amorphous Al₂O₃ with a surface OH density of 7.2 nm⁻², band of the O-H stretch of OH bonded to Al (3 modes per cell), 1.1 nm² supercell / r2SCAN+rVV10 (remark: such values missed their lab check in r2SCAN+rVV10; one small patch, and a learned potential made the glass) / harmonic wavenumber (intensity-weighted mean): 3870 cm-1 / anharmonic wavenumber (Morse estimate): 3685 cm-1 / harmonic wavenumber with D in place of H: 2818 cm-1
β-Si₃N₄(0001) with 6.0 NH₂/nm² and 6.0 NH/nm², band of the bend of NH bonded to Hf and Si (one mode per cell) at the reacting site after the step N-H* + Hf(MeCp)2Me(OMe) → N-Hf(MeCp)2(OMe)* + CH4, 1.5 nm² supercell / rev-vdW-DF2 (remark: such values missed their lab check in r2SCAN+rVV10; the product may have lower forms) / harmonic wavenumber: 1071 cm-1
diamond cubic elemental silicon in Fd3̄m, No. 227, C at an interstitial site paired with H at an interstitial site, charge -1, C1 symmetry, local vibrational mode: the 4th highest of 6 / r2SCAN / harmonic wavenumber: 827 cm-1 / harmonic wavenumber (¹³C in place of ¹²C at the defect's C): 804 cm-1
monoclinic hafnium(IV) oxide in P2₁/c, No. 14, substitutional B impurity at the Hf site, charge 0, C1 symmetry, local vibrational mode: the 3rd highest of 3, mostly of atoms other than the defect's B / r2SCAN (remark: its lab check passed, but had no case like this) / harmonic wavenumber: 967 cm-1 / harmonic wavenumber (¹⁰B in place of ¹¹B at the defect's B): 968 cm-1
α-cristobalite SiO₂(101) surface with 4.9 single silanol groups per nm², band of the twist of CH2 bonded to two C (mixed with the rock of CH3 bonded to C; bend of CH bonded to two C and Ru; one mode per cell) at the reacting site after the step O-H* + Ru(EtCp)(dmpd) → O-Ru(EtCp)* + Hdmpd (dmpd = 2,4-dimethylpentadienyl), 1.6 nm² supercell / rev-vdW-DF2 (remark: such values missed their lab check in r2SCAN+rVV10; the product may have lower forms) / harmonic wavenumber: 1244 cm-1
gaseous BiI3⁺, doublet, rearranged, cation of: bismuth triiodide / ωB97X-D3(BJ) / harmonic wavenumber (mode 1 of 6 in ascending order): 50 cm-1 / harmonic wavenumber (mode 2 of 6 in ascending order): 58 cm-1 / harmonic wavenumber (mode 3 of 6 in ascending order): 113 cm-1 / harmonic wavenumber (mode 4 of 6 in ascending order): 152 cm-1 / harmonic wavenumber (mode 5 of 6 in ascending order): 200 cm-1 / harmonic wavenumber (mode 6 of 6 in ascending order): 214 cm-1
wurtzite gallium mononitride, substitutional F impurity at the N site paired with H at an interstitial site, charge +1, C1 symmetry, local vibrational mode: the 3rd highest of 4 / HSE06 at r2SCAN's lattice / harmonic wavenumber (72-site cell, one k-point): 822 cm-1
gaseous RuF2Cl⁻, quintet, anion of: chlorodifluororuthenium / ωB97X-D3(BJ) / harmonic wavenumber (mode 1 of 6 in ascending order): 66 cm-1 / harmonic wavenumber (mode 2 of 6 in ascending order): 74 cm-1 / harmonic wavenumber (mode 3 of 6 in ascending order): 111 cm-1 / harmonic wavenumber (mode 4 of 6 in ascending order): 291 cm-1 / harmonic wavenumber (mode 5 of 6 in ascending order): 479 cm-1 / harmonic wavenumber (mode 6 of 6 in ascending order): 490 cm-1
OH-terminated monoclinic ZrO₂(1̄11) (4.5 bridging OH nm⁻²), band of the symmetric Mo-O stretch of O bonded to Mo and Zr (mixed with the skeletal bend at Zr bonded to seven O; one mode per cell) at the reacting site after the step O-H* + MoO2Cl2 → O-MoO2Cl* + HCl, 1.3 nm² supercell / r2SCAN+rVV10 (remark: such values missed their lab check in r2SCAN+rVV10; the product may have lower forms) / harmonic wavenumber: 876 cm-1 / harmonic wavenumber with D in place of H: 876 cm-1
beta-Ga2O3 in C2/m, interstitial H next to interstitial O, charge -1, C1 but nearly Cs symmetry, local vibrational mode: the highest of 5, mainly a stretch of O-H / r2SCAN (remark: rough, as the stretch pulls hard on its neighbours) / harmonic wavenumber: 2929 cm-1 / harmonic wavenumber (D in place of the defect's H): 2140 cm-1 / harmonic wavenumber (¹⁸O in place of ¹⁶O at the defect's O): 2919 cm-1
indium gallium zinc oxide (InGaZnO₄) in P2/m, No. 10, substitutional N impurity at the O site paired with a substitutional Si impurity at the Ga site, Ga and Zn ordered in rows, charge 0, C1 symmetry, local vibrational mode: the highest of 4, shared by the defect's N and Si / PBEsol at r2SCAN's lattice (remark: its lab check passed, but had no case like this) / harmonic wavenumber: 886 cm-1
gaseous WF2⁺, quartet, cation of: tungsten difluoride / ωB97X-D3(BJ) / harmonic wavenumber (mode 1 of 3 in ascending order): 111 cm-1 / harmonic wavenumber (mode 2 of 3 in ascending order): 797 cm-1 / harmonic wavenumber (mode 3 of 3 in ascending order): 800 cm-1
bare ruthenium (0001) substrate, band of the S-C stretch of CH2 bonded to C and S (mixed with the skeletal bend at Ru bonded to 9 Ru and S; one mode per cell) at the reacting site after the step EtSH → SEt* + H* (EtSH dissociates at a bond to H), 1.0 nm² supercell / PBEsol (remark: such values missed their lab check in r2SCAN+rVV10; the product may have lower forms) / harmonic wavenumber: 628 cm-1
(101̄0) surface of AlN with one NH₂ group bonded to each outermost aluminum and one hydrogen atom to each outermost nitrogen, band of the rock of NH2 bonded to Al (mixed with the Al-N stretch of NH2 bonded to Al; 6 modes per cell) at the reacting site before the step N-H* + MoO2Cl2 → N-MoO2Cl* + HCl, 0.9 nm² supercell / PBEsol / harmonic wavenumber (intensity-weighted mean): 734 cm-1
4H-carborundum, C self-interstitial paired with H at an interstitial site, 4H polytype, charge +1, Cs symmetry, local vibrational mode: the 5th highest of 6, mostly of atoms other than the defect's H and C / r2SCAN (remark: may lie within the host's longitudinal optical band) / harmonic wavenumber: 968 cm-1
Ge(100)-(2×1) with 0.5 ML OH and 0.5 ML H (one of each on every dimer, OH all on one side of the row), band of the bend of OH bonded to Ge (4 modes per cell), 1.3 nm² supercell / r2SCAN+rVV10 / harmonic wavenumber (intensity-weighted mean): 953 cm-1 / harmonic wavenumber with D in place of H: 706 cm-1
wurtzite zinc monoxide, substitutional Mg impurity at the Zn site, charge 0, C3v symmetry, local vibrational mode: the highest of 2, 2-fold degenerate, in a phonon gap / PBEsol at r2SCAN's lattice (remark: its lab check passed, but had no case like this) / harmonic wavenumber: 303 cm-1
gaseous HCS, name: thioformyl radical / ωB97X-D3(BJ) / harmonic wavenumber (mode 1 of 3 in ascending order): 824 cm-1 / harmonic wavenumber (mode 2 of 3 in ascending order): 1261 cm-1 / harmonic wavenumber (mode 3 of 3 in ascending order): 3157 cm-1
hydrogen-covered (100) face of Si₀.₅Ge₀.₅ (2×1 phase, one H bound to each dimer atom), band of the symmetric Mo-O stretch of O bonded to Mo (one mode per cell) at the reacting site after the step Si-H* + MoO2Cl2 → Si-MoO2Cl* + HCl, 1.2 nm² supercell / rev-vdW-DF2 (remark: one random arrangement of the alloy; the product may have lower forms) / harmonic wavenumber: 974 cm-1